First-principles data

YTi<sub>2</sub>O<sub>5</sub> in Pmn2<sub>1</sub> by r²SCAN+U => calculated band gap E<sub>g</sub> 0.90 eV
LaTi<sub>6</sub>O<sub>12</sub> in C2/m by DFT (r2SCAN) => enthalpy of formation -3.31 eV per atom